Computed values

ordered In0.5Al0.5N (space group R-3m), biaxially strained by +0.5% in the (0001) plane
functional: DFT-PBEsol
total energy per atom referenced to zero strain: 0.734 meV/atom
average of the two in-plane principal stresses (tension taken as positive): 2.477 GPa

hexagonal InGaO3, +1% [0001] uniaxial strain
functional: SevenNet-0 (machine-learned potential)
total energy per atom referenced to zero strain: 0.646 meV/atom
tension-positive uniaxial stress: 1.741 GPa